According to ωB97M-V//r2SCAN+rVV10, the reaction O-Hf(NEtMe)3* + AcOH → O-Hf(NEtMe)2(OAc)* + HNEtMe (co-reactant's ligand exchange; following O-H* + Hf(NEtMe)4 → O-Hf(NEtMe)3* + HNEtMe; the grafted Hf is bonded to one O and one OH of the surface) on alpha-cristobalite SiO2 (101) surface, single silanol coverage 4.9 /nm² (1.63 nm² cell) (remark: not checked against measurements) has a binding energy before reaction (negative if bound) of -0.99 eV and a ΔE_rxn from the separated reactants to the separated products, at the most favourable site found of -1.26 eV.
At the rev-vdW-DF2//r2SCAN+rVV10 level, the etch step (*N)SiCl3 + Cl2(g) → *NCl + SiCl4(g) (Cl2 breaking the last Si-N back bond; once the site has reacted with 2 HCl) on β-Si3N4(0001) with 6.0 × 10¹⁴ Cl/cm² and 6.0 × 10¹⁴ NH/cm² (1.50 nm² cell) (remark: not checked against measurements; includes the strain of a crowded layer) shows a binding energy of the reactant to the surface (negative if bound) of -0.22 eV, a ΔE_rxn with reactants and products at infinite separation of -0.74 eV, an energy of reaction from infinitely separated reactants to surface-bound products prior to desorption of -1.08 eV and a desorption energy of the gas-phase product of 0.34 eV.
According to HSE06-D3(BJ)//r2SCAN+rVV10, the etch step (*Si)GeF3 + F2(g) → *SiF + GeF4(g) (F2 breaking the last Ge-Si back bond; once the site has reacted with 2 F2; Ge in place of the reacting Si atom) on Si(100)-(2×1) passivated with one F per dimer atom (two per dimer) (1.18 nm² cell) (remark: not checked against measurements) has an initial-state adsorption energy E_ads (negative values indicate binding) of -0.05 eV.
At the rev-vdW-DF2//r2SCAN+rVV10 level, the reaction Ga(C2H5)3(g) → Ga(C2H5)2* + C2H5* (dissociative adsorption) at two bonded surface atoms (bare Ge and bare Ge) on H-terminated Ge(110) except at the reaction site (1.36 nm² cell) (remark: not checked against measurements) shows a binding energy before reaction (negative if bound) of -0.70 eV and an energy of the product relative to the separated reactants of -1.76 eV.